## W [Im-3m], ordered alloy with Ir on 1 of 16 W sites, neutral W15Ir cell of symmetry Pm-3m, in tension along [100], other stresses relaxed
r2SCAN results
true stress at 1% tensile strain: 3.85 GPa
true stress at 2.5% tensile strain: 9.07 GPa
true stress at 5% tensile strain: 16.2 GPa
true stress at 7.5% tensile strain: 21.4 GPa
true stress at 10% tensile strain: 24.5 GPa
true stress at 12.5% tensile strain: 25.6 GPa